DFT results

Formula & Symmetry & System & Theory & Computed E$_{gap}$ [eV] \\
\hline
C$_{28}$H$_{32}$ZnO$_9$ & C2 & lattice parameters set to C$_{28}$H$_{32}$CdO$_9$ values & DD-r2SCANH & 5.4 \\
indium gallium oxide In$_3$GaO & Pm$\bar{3}$m & - & WC & 0.0 \\
SnGeO$_3$ & P2$_1$/m & - & HSE06+D3 & 2.8 \\
C$_{12}$H$_{12}$N$_2$Te$_2$ & P$\bar{1}$ & P = 6 GPa & HISS & 1.9 \\